Calculated properties

DFT-r2SCAN predicts that HfCoRhCu (Pmmm) has a stiffness coefficient c44 of 118 GPa, a stiffness coefficient c55 of 110 GPa and a stiffness coefficient c66 of 129 GPa.
DFT-r2SCAN gives Y12Co6Al (Im-3) a formation enthalpy of -0.1 eV atom⁻¹.
DFT-r2SCAN gives NbNi4Zn5 (P4/mmm) (remark: metallic, and in good metals electrons carry most of the heat) a ratio of bulk modulus to shear modulus of 3.41, a longitudinal wave velocity of 5.15 km/s, a S-wave velocity VS of 2.36 km/s, a Debye-averaged speed of sound of 2.66 km/s, a Debye temperature of 342 K and an amorphous limit of the lattice thermal conductivity of 1.0 W/(m K).
DFT-r2SCAN gives BaTi2As2 (I4/mmm) a magnitude of e²qQ/h at the Ti site of 26.8 MHz, a highest nuclear quadrupole resonance frequency of titanium of 5.74 MHz, an electric field gradient Vzz at As of 3.61 ×10²¹ V/m², an asymmetry parameter of the electric field gradient at As of 0.05, a magnitude of e²qQ/h at the As site of 27.2 MHz and a highest nuclear quadrupole resonance frequency of arsenic of 13.6 MHz.